According to DFT-LDA, L12 AuAg₃ has a density of states within about 0.2 eV of the Fermi level of 0.250 states/eV per atom and a mean Fermi velocity of 11.20 10⁵ m/s. At the MS2 level, cubic Ta (#229) shows a density of states within about 0.2 eV of the Fermi level of 1.289 states/eV per atom and a mean Fermi velocity of 6.187 10⁵ m/s. At the DFT-LDA level, tetragonal Ni₃Al₅ (#123) (under biaxial strain of +2% in the (001) plane, other dimensions fixed) (remark: doubtful: the k-mesh, or the interpolation on it, may be too coarse) shows a density of states within about 0.2 eV of the Fermi level of 0.326 states/eV per atom. At the LAK level, tetragonal LaFeAl₂O₆ (#123) (remark: not the ground state) shows a density of states within about 0.2 eV of the Fermi level of 0.074 states/eV per atom, a spin polarisation near the Fermi level of -99.85 % and a largest spin moment on one atom of 3.989 μB. According to DFT (PBEsol), tetragonal RuCuAl₄ (#123) (+4.5% shear, axes [100] and [001]) has a density of states within about 0.2 eV of the Fermi level of 0.345 states/eV per atom, an energy relative to the unstrained cell of 4.662 meV/atom and a shear stress of 2.042 GPa. At the DFT-LDA level, trigonal TiS₂ (#164) (+1% equibiaxial strain in (0001)) (remark: doubtful) shows a density of states within about 0.2 eV of the Fermi level of 0.193 states/eV per atom. At the DFT (PBE) level, orthorhombic Ta₂WCN₂ (#38) (+2.4% equibiaxial strain in (100)) shows a density of states within about 0.2 eV of the Fermi level of 0.062 states/eV per atom, an energy relative to the unstrained cell of 29.46 meV/atom and a mean in-plane stress, positive in tension of 17.39 GPa. According to DFT (PBE), Co2PdNi4 (R-3m) (remark: doubtful) has a density of states within about 0.2 eV of the Fermi level of 1.372 states/eV per atom. At the DFT (PBEsol) level, L21 MgNi₂Sn shows a density of states within about 0.2 eV of the Fermi level of 0.518 states/eV per atom and a mean Fermi velocity of 6.355 10⁵ m/s. According to r2SCAN+D3(BJ), trigonal TiTaNb₂N₄ (#156) (+1.5% equibiaxial strain in (0001)) has a density of states within about 0.2 eV of the Fermi level of 0.288 states/eV per atom, an energy relative to the unstrained cell of 10.73 meV/atom and a mean in-plane stress, positive in tension of 10.80 GPa. According to DFT (PBEsol), Mg2PtHg (P63/mmc) has a density of states within about 0.2 eV of the Fermi level of 0.450 states/eV per atom. According to DFT (PBEsol), orthorhombic PtPdSi (#38) has a density of states within about 0.2 eV of the Fermi level of 0.214 states/eV per atom. According to r2SCAN meta-GGA, orthorhombic SrCaTa₂O₆ (#44) (-1.2% equibiaxial strain in (001)) has a density of states within about 0.2 eV of the Fermi level of 0.273 states/eV per atom, an energy relative to the unstrained cell of 3.517 meV/atom and a mean in-plane stress, positive in tension of -3.428 GPa. According to r2SCAN meta-GGA, trigonal ZrMo₃C₂N₂ (#164) (+2% equibiaxial strain in (112̄0)) has a density of states within about 0.2 eV of the Fermi level of 0.385 states/eV per atom, an energy relative to the unstrained cell of 16.15 meV/atom and a mean in-plane stress, positive in tension of 11.59 GPa. At the r2SCAN meta-GGA level, TaTi3Si2Ge2 (Pmmm) (+1.5% uniaxial strain along [010]) shows a density of states within about 0.2 eV of the Fermi level of 0.537 states/eV per atom, an energy relative to the unstrained cell of 1.230 meV/atom and a uniaxial stress, positive in tension of 1.910 GPa. At the r2SCAN meta-GGA level, Pb2ZrNbO6 (P4/mmm) (at 5 GPa) shows a density of states within about 0.2 eV of the Fermi level of 0.348 states/eV per atom.